Calculated properties

Calculations on Mg3ZnSe4 (magnesium zinc selenide) [I-42m, #121] with PBEsol yield a density ρ of 3.745 g cm⁻³, a mean NN distance of 2.496 Å, a cell parameter a of 5.866 Å, a lattice constant c of 11.71 Å and an average distance from Mg to its 4 nearest neighbors of 2.567 Å.